First-principles data

With GGA-PBEsol, we obtain for the neutral Fe vacancy in trigonal AlFeF6 (P-31c) (48-atom supercell, elemental reference states) (remark: doubtful: this method may have relaxed the cell to another structure than the given one) a defect formation energy of 11.04 eV.
Calculations on a neutral Ge interstitial in SnGe (R3m) (32-atom cell, Sn-rich) with LDA (remark: doubtful: it includes the strain energy of another functional's geometry) yield a defect formation energy of 1.97 eV.
With vdW-DF-C09, we obtain for the neutral Mg vacancy (next to 2 Bi and 10 Mg) in tetragonal BiMg8 (I4/mmm) (Mg-rich environment, 72 atoms per supercell) (remark: doubtful: it includes the strain energy of another functional's geometry) a defect formation energy of 0.65 eV.
With rev-vdW-DF2, we obtain for the neutral Ba vacancy (11-fold site) in trigonal RhBa6Sb2 (P31m) (27-atom supercell, elemental reference states) (remark: doubtful: it includes the strain energy of another functional's geometry) a defect formation energy of 0.50 eV.
With HSE06, we obtain for the neutral Sc vacancy in cubic PdPtHfSc (F-43m) (32-atom supercell, elemental reference states) (remark: doubtful: it includes the strain energy of another functional's geometry) a defect formation energy of 2.10 eV.
Calculations on a neutral Mg antisite on the S site (next to 3 Mg and 3 Pb) in rhombohedral Pb3MgS4 (R-3m) (32-atom supercell, elemental reference states) with HSE06 (remark: doubtful: it includes the strain energy of another functional's geometry) yield a defect formation energy of 3.60 eV.
With r2SCAN+rVV10, we obtain for a neutral As-on-Nb antisite (site 3 of 3) in Ta2Nb4As3P3 (C2) (36-atom cell, from the pure elements) (remark: doubtful: it includes the strain energy of another functional's geometry) a defect formation energy of 4.85 eV.
Calculations on a neutral In antisite on the Ga site (site 2 of 3) in monoclinic Ga3In3Sc2N8 (Cm) (32-atom supercell, elemental reference states) with SevenNet-0 (machine-learned potential) yield a defect formation energy of 0.97 eV.
With r2SCAN+D3(BJ), we obtain for a neutral Te interstitial in Ga8Te3SeS4 (P1) (32-atom cell, from the pure elements) (remark: doubtful: it includes the strain energy of another functional's geometry) a defect formation energy of 1.94 eV.
With rev-vdW-DF2, we obtain for a neutral N self-interstitial in tetragonal Nb3TiC2N2 (I4/mmm) (32-atom supercell, elemental reference states) (remark: doubtful: it includes the strain energy of another functional's geometry) a defect formation energy of 3.34 eV.
With WC, we obtain for the neutral F vacancy in rhombohedral VAgF6 (R-3) (32-atom supercell, elemental reference states) (remark: doubtful: it includes the strain energy of another functional's geometry) a defect formation energy of 2.93 eV.
Calculations on a neutral Sc vacancy (site 4 of 6) in YSc6InN8 (R3m) (48-atom cell, from the pure elements) with r²SCAN yield a defect formation energy of 10.30 eV.